- alpha-gallium mononitride, Si–vacancy defect pair (Si_Ga–Va_Ga), charge -1, spin 1/2, about C1 symmetry, nucleus: N with 3 Ga at 1.92 to 1.93 Å, with the most spin: DFT-HSE06 smallest-magnitude principal value of the ¹⁴N hyperfine tensor -1.36 MHz, principal component of A(¹⁴N) with the second-largest magnitude -1.43 MHz, largest-magnitude principal value of the ¹⁴N hyperfine tensor 115 MHz, core spin-polarisation contribution to the ¹⁴N Fermi contact term -39.5 MHz
- wurtzite AlN (P63mc), vacancy of N, charge -2, spin 1/2, about Cs symmetry, nucleus: N with 4 Al at 1.87 to 2.02 Å, 2.02 Å from the atom with the most spin, mean of 2 alike: DFT-HSE06 smallest-magnitude principal value of the ¹⁴N hyperfine tensor 12.2 MHz, principal component of A(¹⁴N) with the second-largest magnitude 12.4 MHz, largest-magnitude principal value of the ¹⁴N hyperfine tensor 15.7 MHz, core spin-polarisation contribution to the ¹⁴N Fermi contact term -0.71 MHz
- beta-trisilicon tetranitride (P63/m, #176), C–vacancy defect pair (C_Si–Va_N), charge -2, spin 1/2, on the N site with 3 Si at a mean 1.74 Å, about C1 symmetry, nucleus: N with 1 C at 1.47 Å and 2 Si at 1.74 to 1.76 Å, 1.47 Å from the atom with the most spin: DFT-HSE06 smallest-magnitude principal value of the ¹⁴N hyperfine tensor 2.50 MHz, principal component of A(¹⁴N) with the second-largest magnitude -5.80 MHz, largest-magnitude principal value of the ¹⁴N hyperfine tensor -6.54 MHz, core spin-polarisation contribution to the ¹⁴N Fermi contact term -2.04 MHz
- beta-gallium sesquioxide (C2/m, #12), N–vacancy defect pair (N_O–Va_O), charge 0, spin 1/2, on the O site with 3 Ga at a mean 1.91 Å and the O site with 4 Ga at a mean 2.01 Å, about Cs symmetry, nucleus: N with 4 Ga at 1.91 to 1.98 Å, part of the defect, 4.16 Å from the atom with the most spin: DFT-HSE06 (remark: this charge is never the stable one) smallest-magnitude principal value of the ¹⁴N hyperfine tensor 10.9 MHz, principal component of A(¹⁴N) with the second-largest magnitude 10.9 MHz, largest-magnitude principal value of the ¹⁴N hyperfine tensor 15.1 MHz, core spin-polarisation contribution to the ¹⁴N Fermi contact term -1.09 MHz
- monoclinic HfO2 (P21/c), F on O's site next to interstitial N, charge +1, spin 1/2, on the O site with 3 Hf at a mean 2.08 Å, about C1 symmetry, nucleus: N with 1 O at 1.39 Å and 4 Hf at 2.20 to 2.92 Å, part of the defect and with the most spin: DFT-HSE06 (remark: this charge is never the stable one) smallest-magnitude principal value of the ¹⁴N hyperfine tensor -11.5 MHz, principal component of A(¹⁴N) with the second-largest magnitude -14.5 MHz, largest-magnitude principal value of the ¹⁴N hyperfine tensor 104 MHz, core spin-polarisation contribution to the ¹⁴N Fermi contact term -39.1 MHz
- sinoite (disilicon dinitride oxide), C–vacancy defect pair (C_N–Va_N), charge -1, spin 1/2, about C1 symmetry, nucleus: N with 3 Si at 1.70 to 1.77 Å, 4.47 Å from the atom with the most spin: DFT-HSE06 smallest-magnitude principal value of the ¹⁴N hyperfine tensor 14.8 MHz, principal component of A(¹⁴N) with the second-largest magnitude 15.0 MHz, largest-magnitude principal value of the ¹⁴N hyperfine tensor 23.3 MHz, core spin-polarisation contribution to the ¹⁴N Fermi contact term -2.38 MHz
- diamond cubic elemental silicon, B–N defect pair (B_Si–N_Si), charge -1, spin 1/2, about C3v symmetry, nucleus: N with 3 Si at 1.83 to 1.84 Å, part of the defect, 3.48 Å from the atom with the most spin: DFT-HSE06 (remark: sensitive to the k-mesh) smallest-magnitude principal value of the ¹⁴N hyperfine tensor 27.0 MHz, principal component of A(¹⁴N) with the second-largest magnitude 27.0 MHz, largest-magnitude principal value of the ¹⁴N hyperfine tensor 27.8 MHz, core spin-polarisation contribution to the ¹⁴N Fermi contact term 0.48 MHz
- B4 zinc monoxide, N–N defect pair (N_O–N_O), charge +1, spin 1/2, about C1 symmetry, nucleus: N with 1 N at 1.18 Å and 2 Zn at 2.10 to 2.11 Å, part of the defect, 1.18 Å from the atom with the most spin: DFT-HSE06 (remark: this charge is never the stable one) smallest-magnitude principal value of the ¹⁴N hyperfine tensor -14.7 MHz, principal component of A(¹⁴N) with the second-largest magnitude -16.9 MHz, largest-magnitude principal value of the ¹⁴N hyperfine tensor 48.0 MHz, core spin-polarisation contribution to the ¹⁴N Fermi contact term -19.7 MHz
- monoclinic ZrO2 (P21/c), N on O's site, charge 0, spin 1/2, on the O site with 3 Zr at a mean 2.09 Å, about C1 symmetry, nucleus: N with 3 Zr at 2.12 to 2.20 Å, part of the defect and with the most spin: DFT-HSE06 (remark: this charge is never the stable one) smallest-magnitude principal value of the ¹⁴N hyperfine tensor -20.0 MHz, principal component of A(¹⁴N) with the second-largest magnitude -20.7 MHz, largest-magnitude principal value of the ¹⁴N hyperfine tensor 87.4 MHz, core spin-polarisation contribution to the ¹⁴N Fermi contact term -36.5 MHz
- indium gallium zinc oxide (P2/m, #10), F–N defect pair (F_O–N_O), Ga and Zn ordered in rows, charge +1, spin 1/2, on the O site with 2 Ga and 2 Zn at a mean 2.03 Å and the O site with 3 In and 1 Zn at a mean 2.12 Å, about Cs symmetry, nucleus: N with 2 Ga at 1.92 Å and 1 Zn at 1.95 Å, part of the defect and with the most spin: DFT-HSE06 smallest-magnitude principal value of the ¹⁴N hyperfine tensor -8.02 MHz, principal component of A(¹⁴N) with the second-largest magnitude -8.04 MHz, largest-magnitude principal value of the ¹⁴N hyperfine tensor 111 MHz, core spin-polarisation contribution to the ¹⁴N Fermi contact term -40.5 MHz
- h-boron nitride (P63/mmc, #194), vacancy–H defect pair (Va_B–H_i), at the measured lattice, charge 0, spin 1, about C2v symmetry, nucleus: N with 1 H at 1.02 Å and 2 B at 1.42 Å, 2.76 Å from the atom with the most spin: DFT-HSE06 smallest-magnitude principal value of the ¹⁴N hyperfine tensor 4.37 MHz, principal component of A(¹⁴N) with the second-largest magnitude 4.57 MHz, largest-magnitude principal value of the ¹⁴N hyperfine tensor 11.0 MHz, core spin-polarisation contribution to the ¹⁴N Fermi contact term -2.06 MHz
- hafnium zirconate (Pc, #7), N replacing O (N_O), polar orthorhombic phase, Hf and Zr in alternate (001) planes, charge +2, spin 1/2, on the O site with 2 Hf and 1 Zr at a mean 2.11 Å, about C1 symmetry, nucleus: N with 1 O at 1.38 Å, 1 Hf at 2.10 Å and 1 Zr at 2.22 Å, part of the defect and with the most spin: DFT-HSE06 smallest-magnitude principal value of the ¹⁴N hyperfine tensor -8.91 MHz, principal component of A(¹⁴N) with the second-largest magnitude -11.2 MHz, largest-magnitude principal value of the ¹⁴N hyperfine tensor 107 MHz, core spin-polarisation contribution to the ¹⁴N Fermi contact term -39.1 MHz
- 4H-carborundum (P63mc, #186), As–N defect pair (As_Si–N_i), 4H polytype, charge +1, spin 1/2, on the quasi-cubic site of Si, about C1 symmetry, nucleus: N with 1 C at 1.35 Å and 2 Si at 1.70 to 1.72 Å, part of the defect, 1.35 Å from the atom with the most spin: DFT-HSE06 smallest-magnitude principal value of the ¹⁴N hyperfine tensor -7.11 MHz, principal component of A(¹⁴N) with the second-largest magnitude -7.44 MHz, largest-magnitude principal value of the ¹⁴N hyperfine tensor 7.87 MHz, core spin-polarisation contribution to the ¹⁴N Fermi contact term -3.96 MHz
- α-aluminum(III) oxide (R-3c, #167), N–N defect pair (N_O–N_O), charge -1, spin 1/2, about C1 symmetry, nucleus: N with 4 Al at 1.87 to 1.99 Å, part of the defect and with the most spin: DFT-HSE06 smallest-magnitude principal value of the ¹⁴N hyperfine tensor -9.17 MHz, principal component of A(¹⁴N) with the second-largest magnitude -9.37 MHz, largest-magnitude principal value of the ¹⁴N hyperfine tensor 83.2 MHz, core spin-polarisation contribution to the ¹⁴N Fermi contact term -30.3 MHz